First-principles data

We ran transition-state theory on optB88-vdW//r2SCAN+rVV10 on the reaction Hf(NMe2)4 → C8H23HfN4* + H* (by C-H scission; Hf(NMe2)4 = tetrakis(dimethylamido)hafnium) at a full inhibitor layer of 1,3-dimethylimidazol-2-ylidene (bound by IMe → C5H7N2* + ½ H2; 3.4 per nm²), less one molecule per cell, on bare tungsten(110) (at a gas pressure of 10 Pa, in a 1.48 nm² simulation cell) (remark: not checked against measurements; assumes that the H is carried off; with estimated vibrations) and found that its log10 of the site-normalised net rate (s⁻¹) at 150 °C, parallel reactions not considered is -0.8, its log10 of the site-normalised net rate (s⁻¹) at 250 °C, parallel reactions not considered is -2.0 and its log10 of the site-normalised net rate (s⁻¹) at 350 °C, parallel reactions not considered is -2.7.

We ran r2SCAN on HSE06 geometries on a Fe substitutional on In ($\mathrm{Fe_{In}}$) in c-In$_{2}$O$_{3}$ (charge +1, spin 2, on the In site with 6 O at a mean 2.19 Å, about C2 symmetry, nucleus: O with 1 Fe at 2.03 Å and 3 In at 2.17 to 2.24 Å, 2.03 Å from the atom with the most spin, mean of 2 alike) and found that its C$_{Q}$(¹⁷O) is -2.72 MHz and its site spin magnetisation (Voronoi-cell integration) is 0.001 electrons.

We ran HSE06 on an oxygen vacancy close to the Si(001)–SiO$_{2}$ interface in structural model 2 (layer: amorphous SiO$_{2}$, distance from interface 1: 2.5 Å, bonded atoms: 2 Si) (remark: one site in one model) and found that its total spin magnetic moment (q = +1) is 1 μB, its R$_{min}$(Si-Si) across the vacancy (charge +1) is 4.69 angstrom and its maximum Hirshfeld spin moment on a single atom (Si), charge state +1 is 0.67 μB.

We ran r²SCAN on an O atom (bonded to 4 Zn; 3.54 Å from the defect) at an O vacancy holding one H (charge +1; as H on metal; the missing O was bonded to 2 In and 2 Zn; nearest metals Zn at 1.9 Å, In at 2.1 Å, In at 2.3 Å, Zn at 2.9 Å and Zn at 3.5 Å) in amorphous In-Zn oxide (In:Zn = 1:2) (remark: such values missed their lab check; a learned potential made the glass; the sign means little, as η is near 1) and found that its ¹⁷O quadrupolar coupling constant C_Q is -0.84 MHz and its asymmetry parameter of the nuclear quadrupole interaction is 0.91.

We ran rev-vdW-DF2 on Al(CH$_{3}$)* on Cu(111) (in-plane cell area 0.9 nm²) (remark: not checked against measurements; the surface itself rearranges; at best metastable in rev-vdW-DF2) and found that its adsorbate formation energy averaged over the layer, 12.2 nm⁻², with chemical potentials set by Al(s), CH$_{4}$(g) and H$_{2}$(g) is 0.59 eV.

We ran scalar-relativistic Hartree-Fock on an isolated pair of neutral Cd and Ta atoms (lowest electronic state found, head-on collision, by centre-of-mass energy) (remark: not checked against measurements; lacks spin-orbit coupling, which matters here) and found that its distance of closest approach at 1 eV is 2.477 angstrom, its distance of closest approach at 3 eV is 2.194 angstrom, its distance of closest approach at 10 eV is 1.847 angstrom, its distance of closest approach at 30 eV is 1.533 angstrom and its distance of closest approach at 100 eV is 1.221 angstrom.

When the gas-phase dissociation MgH(iPr)⁺ → MgH + iPr⁺ is calculated with ωB97M-V//ωB97X-D3(BJ) (remark: not checked against measurements), the dissociation energy at 0 K is 1.92 eV.

When the reaction N-H* + ZrCp(NMe2)3 → N-Zr(NMe2)3* + CpH (ZrCp(NMe2)3 = (cyclopentadienyl)tris(dimethylamido)zirconium) on a-Si$_{3}$N$_{4}$ slab terminated by NH$_{2}$ (4.3 nm⁻²) and NH (4.3 nm⁻²) (at a gas pressure of 10 Pa, in a 1.16 nm² simulation cell) is calculated with transition-state theory on ωB97M-V//r2SCAN+rVV10 (remark: r2SCAN+rVV10 missed its lab check on sticking probabilities; its edge-sharing tetrahedra may be unusually reactive; one patch of a glass that a learned potential made; the slab has a lower form; with estimated vibrations), the log10 of the forward rate constant from the adsorbed state (s⁻¹) at 250 °C is -5.2.

When the etch step *NbOCl + *Cl → NbOCl2(g) (the Nb is an adatom, and takes Cl from the terrace) on Nb(110) with 0.8×10¹⁴ cm⁻² Cl adsorbed on the terrace (surface area of 1.23 nm² per cell) is calculated with rev-vdW-DF2//r2SCAN+rVV10 (remark: not checked against measurements; the saddle may be that of another motion), the activation energy E$_{a}$ is 0.45 eV and the activation energy of the reverse reaction, measured from an intermediate is 0.33 eV.

When interstitial H in amorphous In-Ga oxide (In:Ga = 2:1) (180-atom sample no. 5) is calculated with DD-PBE0 + transition-state theory with r2SCAN prefactors (remark: a learned potential made the glass; the activation energy is too high, to judge by measurements), the log D (base 10, D in cm²/s) for the +1 charge state at 100 °C is -17.6, the log D (base 10, D in cm²/s) for the +1 charge state at 200 °C is -14.2, the log D (base 10, D in cm²/s) for the +1 charge state at 300 °C is -12.1 and the log D (base 10, D in cm²/s) for the +1 charge state at 400 °C is -10.5.

When a Pt substitutional on Si ($\mathrm{Pt_{Si}}$) in α-quartz SiO$_{2}$ (spin magnetic moments of 1 and 2 μB in charge states +1 and 0, respectively) is calculated with HISS (remark: the spin is unsure), the mass-weighted structural difference ΔQ = (Σ m$_{i}$ ΔR_i²)^½ between charge states +1 and 0 is 3.92 amu^½ Å and the maximum atomic displacement between charge states +1 and 0 is 0.33 angstrom.

When wurtzite-type AlN with magnesium substituted on 25% and tantalum on 12.5% of the cation sites (film orientation (0001), -1% biaxial strain, single quasi-random Al$_{30}$Mg$_{12}$Ta$_{6}$N$_{48}$ supercell, mono-domain) is calculated with LDA (remark: not checked against measurements), the 33 component of the piezoelectric stress tensor e is 1.98 C/m2, the 31 component of the piezoelectric stress tensor e is -0.66 C/m2, the 15 component of the piezoelectric stress tensor e is -0.39 C/m2 and the piezoelectric modulus e$_{31}$,f of a laterally clamped film is -1.61 C/m2.